At the LDA+U level, a 2D sheet of β-H2NiO2 (1L) shows an E_vac − E_VBM of 3.40 eV.
According to LDA, rock-salt ScN (#225) (remark: doubtful: it includes the strain energy of another functional's geometry) has a formation energy from the elements of -2.39 eV/atom. Experimentally, ScN (Fm-3m) has a formation enthalpy of -67.5 kcal/mol.
According to PBE, the (11-20) facet of NaCrSe2 (#166) (film thickness 3.8 Å) has a largest on-site spin moment of 2.989 μB.
According to SCAN, neutral antisite Si on the Ge sublattice (next to 1 Ge and 3 Si) in ordered Ge0.375Si0.625 (#35) (32-atom supercell) has a calculated largest spacing between adjacent energy levels near the Fermi level of 0.635 eV and a calculated occupied-unoccupied gap of 0.635 eV.
According to PBEsol, Sb substituting for Ge in GeSi6C (Pm) (1 in 4) has a ΔE_sub of 0.92 eV.
At the PBEsol level, a neutral Ga-on-Sb antisite in GaBNSb (P3m1) (36-atom cell) shows a DOS within ~0.4 eV of E_F of 0.126 states/eV per atom.
At the PBE level, NaLi2Bi3S6 (#12) shows a formation energy from the elements of -0.75 eV/atom.
According to PBE+D3(BJ), Ga4TeSeS2 (#156) has a cell parameter a of 3.775 Å and a lattice parameter c of 15.86 Å.
According to optB88-vdW, Br substituting for Se (site 1 of 2) in Cd3S2Se (P3m1) (1 in 6) has a calculated largest spacing between adjacent energy levels near the Fermi level of 0.817 eV and a calculated occupied-unoccupied gap of 0.000 eV.
According to revPBE, a neutral Si vacancy (site 2 of 11) in Si11C (Cm) (36-atom cell, Si-rich) (remark: doubtful: it includes the strain energy of another functional's geometry) has a formation energy E_f of 2.29 eV.
At the MACE-MPA-0 (machine-learned potential) level, body-centered cubic Nb shows a C11 of 233.4 GPa, a C12 of 120.2 GPa and a C44 of -16.72 GPa. When it is measured, the C11 is 246.5 GPa (bcc, single crystal, 300 K), the C12 is 134.5 GPa (bcc) and the C44 is 29.3 GPa (single crystal, 298 K).
At the PBE level, the (10-10) facet of Hf2CO (#166) (film thickness 5.6 Å) shows a DOS within ~0.2 eV of E_F of 0.455 states/eV per atom.
According to PBEsol, the (110) facet of Cd2V2O7 (#12) (film thickness 10.9 Å) has an E_vac − E_VBM of 7.24 eV.
According to SevenNet-l3i5 (machine-learned potential), the (11-20) facet of HfMoN2 (#187) (film thickness 4.4 Å) has a surface formation energy of 1.85 J/m².
According to PET-OMat-S (machine-learned potential), the (001) facet of Fe2Co2Ni (#12) (film thickness 5.5 Å) has a surface formation energy of 2.64 J/m².
At the PBE level, the (11-20) facet of MnZnSe2 (#156) (film thickness 8.1 Å) shows a net spin moment of 1.25 μ_B/atom.